Simulation summary

According to HSE06, B3C10N3 (Cm, #8) has a computed band gap of 0.73 eV.

At the HSE06 level, NH4CrCl3 (Cc, #9) shows a computed band gap of 2.43 eV.